InGaZnO$_4$ with an amorphous structure, Ga atom (bonded to 4 O; 3.84 Å from the defect) at an O vacancy (charge +2; the missing O was bonded to 2 Ga and 1 Zn; nearest metals Zn at 1.9 Å, Ga at 2.1 Å, Ga at 2.7 Å, In at 3.6 Å and Ga at 3.8 Å) by LAK on r2SCAN geometries (remark: such values missed their lab check; a learned potential made the glass; includes a lasting rearrangement of the glass) -> quadrupole coupling C_Q of ⁷¹Ga 12.9 MHz